First-principles data

Compound, Symmetry, Case, Functional, Remark, Top optical phonon [cm-1]
MgLa2GeO6, R-3, -, LDA+U, without LO-TO splitting, 732
Sr2IrPtIn4, Amm2, -, PBEsol, without LO-TO splitting, 158
Al2Sn2Se3S, Fmm2, "uniaxial strain ∥ [010]: -4.5%, transverse dimensions constant", PBEsol, without LO-TO splitting, 444
pyroxene-type BiGaO3, -, uniaxial strain ε = -2.4% along [001], r2SCAN+D4, without LO-TO splitting, 747
TiOs2Ge, Fm-3m, -, LDA, without LO-TO splitting, 253
Mg4LaY, F-43m, -, vdW-DF-C09, without LO-TO splitting, 328
Ti2WCu6, P6/mmm, -, PBEsol, without LO-TO splitting, 273
LuCoSi, P4/nmm, -, HISS, without LO-TO splitting, 388